| compound | space group | case | functional | remark | ΔEf [eV/atom] | expt. |
|---|---|---|---|---|---|---|
| vacancy-ordered double perovskite Rb2ZrCl6 | Fm-3m | - | SCAN | doubtful: it includes the strain energy of another functional's geometry | -2.28 | - |
| SnSi2 | Imm2 | - | r²SCAN | doubtful: it includes the strain energy of another functional's geometry | 0.14 | - |
| Al2ZrO5 | Cmcm | - | PBE | doubtful: it includes the strain energy of another functional's geometry | -3.07 | - |
| CuGaIBr3 | Cm | - | vdW-DF-cx | - | -0.81 | - |
| CoCu2 | Fm-3m | - | MACE-MPA-0 (machine-learned potential) | - | 0.68 | - |
| ZrTiSnSe6 | Cm | - | PBE+D3(BJ) | - | -0.90 | - |
| Ag2Nb4O11 | R3c | - | MACE-MPA-0+D3(BJ) (machine-learned potential) | - | -2.26 | - |
| TaAs2 | C2/m | - | PBEsol | - | -0.52 | - |
| BaZrPI | R3m | - | PET-OMat-S (machine-learned potential) | - | -1.08 | - |
| Hf2TiZrS8 | P2/m | - | LAK | doubtful: it includes the strain energy of another functional's geometry | -1.72 | - |
| Ge2Sb2S5 | Cm | - | PET-OMat-S (machine-learned potential) | - | -0.21 | - |
| MgZn3O4 | Cm | - | r²SCAN | - | -1.94 | - |
| Pd2Se2TeS | P21 | - | PET-OMAD-S (machine-learned potential) | - | -0.27 | - |
| ZrSnS2Se2 | Pm | - | PET-OMat-S+D3(BJ) (machine-learned potential) | - | -0.92 | - |
| CdZnTe2 | I-42d | - | PBE | - | -0.46 | - |
| Ga2Al4As3Sb3 | Pm | - | PBEsol | - | -0.22 | - |
| NaLiTa2O6 | R3 | - | PBE | - | -2.66 | - |
| Ca2TiSnO6 | R3 | - | MACE-MPA-0+D3(BJ) (machine-learned potential) | - | -2.91 | - |
| Ga3Al2PSb2As2 | Cm | - | r²SCAN | doubtful: it includes the strain energy of another functional's geometry | -0.39 | - |
| HfZrSn2Si4O16 | P-4m2 | - | r²SCAN | doubtful: it includes the strain energy of another functional's geometry | -2.92 | - |
| PbCdSSe | R3m | - | PBEsol | - | -0.48 | - |
| Fe5Ni | Cmmm | - | SevenNet-0 (machine-learned potential) | - | 0.01 | - |
| tetragonal SiS2 | I-42d | - | PET-OMat-S (machine-learned potential) | - | -0.64 | SiS2 (Ibam): formation enthalpy -250.6 kJ/mol (298 K) |
| LaOBiSeS | - | sheet | MACE-MPA-0 (machine-learned potential) | - | -1.81 | - |
| PbSb2O6 | P-31m | - | LDA | - | -1.43 | - |
| Ni2GeSi | Pmn21 | - | PBE | - | -0.40 | - |
| GeGa2Te4 | R3m | sheet, 1 layer | rev-vdW-DF2 | - | -0.13 | - |
| BaSrCl4 | P4/mmm | - | r²SCAN | doubtful: it includes the strain energy of another functional's geometry | -2.85 | - |
| NaPb | P4/mmm | - | r²SCAN | doubtful: it includes the strain energy of another functional's geometry | -0.23 | NaPb (I41/acd): formation enthalpy -11 kcal/mol (298 K) |
| Cr2MoWN4 | Fmm2 | - | PET-OMat-S (machine-learned potential) | - | -0.43 | - |
| CuGaSSe | Cc | - | PBE | - | -0.52 | - |
| CaHfIrZn | F-43m | - | PET-OMat-S (machine-learned potential) | - | -0.33 | - |